DFT results

DFT-r2SCAN run on Ni16Mn6As7 in Fm-3m finished: bulk modulus = 172 GPa
DFT-r2SCAN run on Nb13Ti3 in Pm-3m finished: bulk modulus = 149 GPa
r2SCAN+rVV10 run on L12 ScPt3 in Pm-3m finished: bulk modulus = 228 GPa
DFT-r2SCAN run on Ga3Co in P42/mnm finished: bulk modulus = 114 GPa
DFT-r2SCAN run on NbSc2N3 in I4/mmm finished: bulk modulus = 250 GPa
DFT-r2SCAN run on In2CdCu2Se5 in C2221 finished: bulk modulus = 59 GPa
DFT-r2SCAN run on RhBe7Cd16O24 in P1 finished: bulk modulus = 125 GPa
DFT-PBEsol run on B2 NiGa in Pm-3m finished: bulk modulus = 178 GPa
DFT-r2SCAN run on AgTbBaTe3 in Cmcm finished: bulk modulus = 38 GPa
DFT-PBEsol run on Zn2Cu4Y in I4/mmm finished: bulk modulus = 118 GPa
r2SCAN+rVV10 run on SiTeS in P21/c finished: bulk modulus = 13 GPa
DFT-r2SCAN run on Ta2VO6 in P42/mnm finished: bulk modulus = 209 GPa
r2SCAN+rVV10 run on HgRb2O2 in I4/mmm finished: bulk modulus = 32 GPa
DFT-r2SCAN run on delafossite CuPrO2 finished: bulk modulus = 114 GPa
r2SCAN+rVV10 run on Cu2K2Te5 in Cmcm finished: bulk modulus = 29 GPa
DFT-r2SCAN run on CeCuPN in P4/nmm finished: bulk modulus = 94 GPa
r2SCAN+rVV10 run on Pt2NaSe3 in P-3m1 finished: bulk modulus = 40 GPa
r2SCAN+rVV10 run on La4Mg3Ni2 in P2/m finished: bulk modulus = 39 GPa
DFT-r2SCAN run on Ir2Ni3 in C2/m finished: bulk modulus = 275 GPa
DFT-r2SCAN run on DyBi2O4Br in P4/mmm finished: bulk modulus = 75 GPa
r2SCAN+rVV10 run on YSb3Te6 in R3m finished: bulk modulus = 32 GPa
DFT-r2SCAN run on Ta4Os in I4/m finished: bulk modulus = 242 GPa
r2SCAN+rVV10 run on magnesium zirconate in R32 finished: bulk modulus = 166 GPa
r2SCAN+rVV10 run on SrS2 in I4/mcm finished: bulk modulus = 56 GPa